First-principles data

orthorhombic NbN$_{2}$F$_{5}$ in Imm2 was studied in r²SCAN+rVV10, where its magnitude of e²qQ/h at the N site equals 5.61 MHz and its highest pure quadrupole resonance frequency of nitrogen equals 4.23 MHz.
Within r²SCAN, Ti2Ni3CuAl2 in P3m1 is found to have a computed E$_{g}$ of 0.0 eV.